DFT results

Compound, Symmetry, System, Theory, Remark, Total spin population on the Ag atoms [electrons], Total spin population on the N atoms [electrons], Total spin population on the O atoms [electrons], Total spin population on the Zn atoms [electrons]
wurtzite zinc(II) oxide, P6_3mc, "Ag at the Zn position paired with N at the O position, charge +1, spin 1/2, about Cs symmetry", DD-PBE0 on HSE06 geometries, this charge is never the stable one; the ground state is unsure, -0.04, 0.95, 0.27, -0.18